formula	case	theory	vacuum level shift relative to the unmodified surface, referenced to the electrostatic potential deep in the slab [eV]
HBr-adsorbed GaN(10-10) (surface density 4.1 HBr nm⁻², no preadsorbed species)	0.99 nm² supercell	r²SCAN+rVV10	1.16